aminated (001)-oriented monoclinic HfO2 with surface densities of 3.8 nm⁻² for bridging NH2 and 3.8 nm⁻² for bridging OH, surface Hf atom (bonded to 5 O and N, and to Cl of the adsorbate; 1.2 Å below the adsorbate-free surface's top heavy atom) beside intact adsorbed BCl3, adsorbate coverage of 0.95 per nm² / PBEsol ΔSCF on r2SCAN+rVV10 geometries (remark: its lab check passed, but had no case like this; the surface is metastable, as it has a lower form; less sure for a transition metal in a compound) / core-level Hf 4f7/2 binding-energy shift (relative to the substrate's own line) 0.23 eV